Simulation summary

Within PET-OMAD-S (machine-learned potential), intermetallic CaAgZn [C2/m, No. 12] (+1.5% biaxial strain in the (001) plane, other dimensions held) is found to have an E_strain of 3.579 meV/atom and a mean in-plane stress σ_∥ (positive = tensile) of 1.751 GPa. Within DFT-PBE, zinc-blende InAs [F-43m] (-1% uniaxial strain along [111]) is found to have an E_strain of 0.678 meV/atom and a uniaxial stress (tension positive) of -0.763 GPa. Within SevenNet-l3i5 (machine-learned potential), intermetallic FePtPdNi [Pmmm, No. 47] (-3% biaxial strain in the (010) plane) is found to have an E_strain of 15.65 meV/atom and a mean in-plane stress σ_∥ (positive = tensile) of -6.438 GPa. Within PET-OMat-S (machine-learned potential), CaCu5-type LaCo5 [P6/mmm] (+1.6% biaxial strain in the (11-20) plane, other dimensions held) is found to have an E_strain of 5.242 meV/atom and a mean in-plane stress σ_∥ (positive = tensile) of 3.345 GPa. Within DFT-PBEsol, Pb2S2SnTe [Immm, No. 71] (-1.5% biaxial strain in the (001) plane) is found to have an E_strain of 4.218 meV/atom and a mean in-plane stress σ_∥ (positive = tensile) of -1.560 GPa. yavapaiite-type BaMoO8P2 (+1.6% biaxial strain in the (001) plane) was studied in PET-OMat-S (machine-learned potential), where its E_strain equals 3.027 meV/atom and its mean in-plane stress σ_∥ (positive = tensile) equals 2.004 GPa. ordered Ge0.75Si0.25 [R-3m, No. 166] (+1% biaxial strain in the (0001) plane) was studied in rev-vdW-DF2, where its E_strain equals 2.243 meV/atom and its mean in-plane stress σ_∥ (positive = tensile) equals 1.530 GPa. Cd2HgS2Se [P3m1] (-0.8% biaxial strain in the (0001) plane) was studied in PET-MAD-S 1.6 (machine-learned potential), where its E_strain equals 0.945 meV/atom and its mean in-plane stress σ_∥ (positive = tensile) equals -0.699 GPa. potassium lithium gold sulfide (KLiAu2S2) [Amm2, No. 38] (-0.8% biaxial strain in the (001) plane) was studied in PET-MAD-S 1.6+D3(BJ) (machine-learned potential), where its E_strain equals 0.382 meV/atom and its mean in-plane stress σ_∥ (positive = tensile) equals -0.334 GPa. tetradymite-type Sb2SeTe2 (+2.25% shear strain between [11-20] and [0001]) was studied in SevenNet-l3i5+D3(BJ) (machine-learned potential), where its E_strain equals 1.073 meV/atom and its shear stress τ equals 0.517 GPa. Within DFT-PBE, ordered Sn0.25Si0.75O2 [C2/m, No. 12] (-2% uniaxial strain along [010]) is found to have an E_strain of 5.621 meV/atom and a uniaxial stress (tension positive) of -9.971 GPa. Cs3I4La3Si2 [Cc, No. 9] (+0.5% biaxial strain in the (001) plane) was studied in DFT-PBE, where its E_strain equals 0.208 meV/atom and its mean in-plane stress σ_∥ (positive = tensile) equals 0.143 GPa. intermetallic Fe2PtNi5 [Pmmm, No. 47] (-2.4% biaxial strain in the (100) plane) was studied in PET-OMat-S (machine-learned potential), where its E_strain equals 11.61 meV/atom and its mean in-plane stress σ_∥ (positive = tensile) equals -6.757 GPa. Within PET-OMat-S (machine-learned potential), intermetallic PdPb2 [I4/mcm, No. 140] (+4.5% biaxial strain in the (001) plane) is found to have an E_strain of 18.01 meV/atom and a mean in-plane stress σ_∥ (positive = tensile) of 2.637 GPa. Within PET-MAD-S 1.6 (machine-learned potential), a free-standing 2D crystal of SeTeW (-1.2% biaxial strain in its plane) is found to have an E_strain of 3.035 meV/atom and a mean in-plane stress (σ_xx + σ_yy)/2 (negative in compression) of -1.187 N/m. Within PET-OMat-S (machine-learned potential), CuAu-ordered Ga0.5Al0.5As [P-4m2, No. 115] (-1% biaxial strain in the (001) plane) is found to have an E_strain of 1.570 meV/atom and a mean in-plane stress σ_∥ (positive = tensile) of -1.073 GPa. Within DFT-PBEsol, ordered In0.5Ga0.5P [P3m1, No. 156] (-1.6% biaxial strain in the (0001) plane) is found to have an E_strain of 6.124 meV/atom and a mean in-plane stress σ_∥ (positive = tensile) of -2.686 GPa. In3GaTe2Se2 [P3m1] (+0.8% biaxial strain in the (0001) plane) was studied in PBE+D3(BJ), where its E_strain equals 0.716 meV/atom and its mean in-plane stress σ_∥ (positive = tensile) equals 0.514 GPa. barium scandium tantalum oxide (Ba2ScTaO6) [Pmm2, No. 25] (-3% biaxial strain in the (010) plane) was studied in MACE-MPA-0 (machine-learned potential), where its E_strain equals 25.84 meV/atom and its mean in-plane stress σ_∥ (positive = tensile) equals -10.45 GPa. zirconium ruthenium nitride (ZrRuN2) [R-3m, No. 166] (+1.2% shear strain between [0001] and [1-100]) was studied in DFT-r2SCAN, where its E_strain equals 0.994 meV/atom and its shear stress τ equals 2.489 GPa. Within PET-MAD-S 1.6 (machine-learned potential), CNa2Ni2S [P4mm, No. 99] (+2% biaxial strain in the (001) plane, other dimensions held) (remark: doubtful: a control may not isolate what it is meant to, or may not be quite as described) is found to have an E_strain of 5.657 meV/atom and a mean in-plane stress σ_∥ (positive = tensile) of 2.356 GPa. SnPb2SeTe2 [P-3m1] (-1.2% uniaxial strain along [11-20]) was studied in SevenNet-0 (machine-learned potential), where its E_strain equals 0.605 meV/atom and its uniaxial stress (tension positive) equals -0.451 GPa. InGa2PAs2 [P3m1] (-1.2% uniaxial strain along [1-100]) was studied in CHGNet 0.3.0 (machine-learned potential), where its E_strain equals 0.427 meV/atom and its uniaxial stress (tension positive) equals -0.439 GPa. Within DFT-PBE, AsGa2N [P3m1, No. 156] (+3% shear strain between [11-20] and [1-100]) (remark: doubtful) is found to have an E_strain of 1.307 meV/atom. Al4As6Ga3P [Cm, No. 8] (+2% biaxial strain in the (100) plane, other dimensions held) was studied in GFN1-xTB (tight binding), where its E_strain equals 7.954 meV/atom and its mean in-plane stress σ_∥ (positive = tensile) equals 2.656 GPa. Within rigid-ion Morse (force field), α-quartz GeO2 [P3221] (+1.5% uniaxial strain along [1-100]) is found to have an E_strain of 0.512 meV/atom and a uniaxial stress (tension positive) of 0.677 GPa. Within Vashishta (force field), indium phosphide (InP) (+2.4% uniaxial strain along [001]) is found to have an E_strain of 2.807 meV/atom and a uniaxial stress (tension positive) of 1.463 GPa. Within DFT-r2SCAN, gallium sulfide (GaS) [R-3m, No. 166] (-3% uniaxial strain along [1-100]) (remark: doubtful: it includes the strain energy of another functional's geometry) is found to have an E_strain of 6.865 meV/atom. Within DFT-PBEsol, Cd2OS [P3m1] (+3.6% biaxial strain in the (0001) plane, other dimensions held) is found to have an E_strain of 23.47 meV/atom and a mean in-plane stress σ_∥ (positive = tensile) of 4.914 GPa. Within DFT (LDA), GeSc2SeTe3 [Imm2] (+1.5% uniaxial strain along [010]) is found to have an E_strain of 2.451 meV/atom and a uniaxial stress (tension positive) of 2.188 GPa. Within DFT-PBEsol, CdSSeZn [P3m1, No. 156] (+0.5% biaxial strain in the (0001) plane) is found to have an E_strain of 0.374 meV/atom and a mean in-plane stress σ_∥ (positive = tensile) of 0.499 GPa. Al2GaLu4O12Sc [R3, No. 146] (+2.4% uniaxial strain along [1-100], other dimensions held) was studied in DFT-PBE (remark: doubtful: it includes the strain energy of another functional's geometry), where its E_strain equals -4.807 meV/atom.